compound  symmetry  case  functional  remark  result
ordered Nb₂.₅Ta₀.₅Ir  P-4m2  -  DFT (PBEsol)  -  lowest optical phonon at the zone centre (negative if imaginary) 103.5 cm⁻¹; resistivity from phonons at 300 K (in the basal plane) 38.88 μΩ cm; resistivity from phonons at 300 K (along c) 39.65 μΩ cm; electron-phonon coupling constant λ 0.595; electrons' mean free path at 300 K 3.981 nm
Ge7Si3  R3m  -  GFN1-xTB (tight binding)  -  lowest optical phonon at the zone centre (negative if imaginary) 42.70 cm⁻¹
Pt₂AgGa₂  P-3m1  fixed Pt₂ZnGa₂ cell  PET-OMat-S (machine-learned potential)  -  lowest optical phonon at the zone centre (negative if imaginary) 80.63 cm⁻¹
NaLiSe  P4/nmm  -  vdW-DF-cx  -  lowest optical phonon at the zone centre (negative if imaginary) 104.0 cm⁻¹
TlGaSSe  C2/m  -  r2SCAN+rVV10  -  lowest optical phonon at the zone centre (negative if imaginary) 33.57 cm⁻¹
LaGaO₃  P6₃/mmc  -  DFT (r2SCAN)  -  lowest optical phonon at the zone centre (negative if imaginary) 44.27 cm⁻¹; mean electronic relative permittivity 4.119; long-wavelength refractive index (mean over directions) 2.030; birefringence (extraordinary less ordinary index) -0.018
ordered PbSe₀.₈Te₀.₂  C2/m  ε = +1.5% along [001], all other strain components zero  SevenNet-0 (machine-learned potential)  -  lowest optical phonon at the zone centre (negative if imaginary) 29.04 cm⁻¹
Pb₄SSeTe₂  Pmm2  -  DFT (PBEsol)  -  lowest optical phonon at the zone centre (negative if imaginary) -63.11 cm⁻¹
InGa₃AlP₅  R3m  fixed InGa₃AlAs₅ cell  SevenNet-l3i5 (machine-learned potential)  -  lowest optical phonon at the zone centre (negative if imaginary) 54.75 cm⁻¹
Na2LiTlI4  Cmmm  -0.5% biaxial strain in the (010) plane  DFT (PBEsol)  -  lowest optical phonon at the zone centre (negative if imaginary) 31.10 cm⁻¹; mean electronic relative permittivity 4.463; long-wavelength refractive index (mean over directions) 2.113
MgZn₅O₆  P31m  -  DFT (PBEsol)  -  lowest optical phonon at the zone centre (negative if imaginary) 95.92 cm⁻¹
TiMoSi₂C₄  P3m1  under 16 GPa  DFT (r2SCAN)  -  lowest optical phonon at the zone centre (negative if imaginary) 102.5 cm⁻¹
GaAl₅P₅As  Cm  biaxially strained by +2% in the (001) plane, cell otherwise fixed  DFT (PBEsol)  -  lowest optical phonon at the zone centre (negative if imaginary) 83.36 cm⁻¹; mean electronic relative permittivity 9.046; long-wavelength refractive index (mean over directions) 3.008
NiCuP2  P-3m1  -  hybrid DFT (HSE06)  -  lowest optical phonon at the zone centre (negative if imaginary) 73.92 cm⁻¹
VNiIrPt  Pmmm  -  DFT (r2SCAN)  doubtful  lowest optical phonon at the zone centre (negative if imaginary) 99.78 cm⁻¹
HfIn₂Zn  I-4m2  -  hybrid DFT (HSE06)  -  lowest optical phonon at the zone centre (negative if imaginary) 53.94 cm⁻¹